Computed values

FeRh4AuGa2 in P4/mmm, tetragonal, neutral antisite Rh on the Ga sublattice (Rh_Ga) (next to 4 Fe and 8 Rh), calculated in a cell of 32 atoms by PBEsol => average outward displacement of the defect's nearest neighbors -0.003 Å, largest displacement magnitude among host-lattice atoms 0.126 Å
V5Ga3 in I-4m2, tetragonal, neutral missing Ga atom (Va_Ga) (next to 2 Ga and 10 V), calculated in a cell of 32 atoms by r2SCAN => average outward displacement of the defect's nearest neighbors -0.040 Å, largest displacement magnitude among host-lattice atoms 0.103 Å
Cs3MnI5 in I4/mcm, tetragonal, neutral missing Cs atom (V_Cs) (11-fold site), calculated in a cell of 36 atoms by r2SCAN => average outward displacement of the defect's nearest neighbors 0.027 Å, largest displacement magnitude among host-lattice atoms 0.276 Å
Mo3ReS7Te in Pm, monoclinic, neutral missing S atom (V_S) (site 1 of 7), calculated in a cell of 24 atoms by rVV10 => average outward displacement of the defect's nearest neighbors -0.022 Å, largest displacement magnitude among host-lattice atoms 0.134 Å